Calculated properties

Calculations on cleavage through a sheet of Se on Si sites in the (001) plane of MoSi2 in I4/mmm (C11b structure, 2.44 Se per nm² or 1 per 4 primitive cells of the plane, neutral cell, cut between atomic planes 1.33 Å apart, with Si outermost on both sides) with r2SCAN meta-GGA (remark: not checked against measurements) yield a change in the work of rigid separation from the pure host value, per selenium atom of -2.77 eV, a theoretical cohesive strength for rigid-block separation of 29.7 GPa and a relative change in maximum cleavage stress compared with the pristine crystal of -16.1 %.